DFT results

Ga2SeS in P63mc, under -1.5% of biaxial strain in the (0001) plane
functional: PBE+D3(BJ)
lattice parameter a: 3.625 Å
lattice parameter c: 15.79 Å

MnAs(001) in Pnma, 8.9 Å thick
functional: AM05
net spin moment: 1.07 Bohr magnetons per atom

Cu2SiO4 in I41/amd
functional: vdW-DF-cx
remark: doubtful
formation energy: -1.40 eV/atom

ordered In0.75Ga0.25P0.5As0.5(010) in Cm, 8.3 Å thick
functional: HSE06@PBE
calculated Eg: 1.78 eV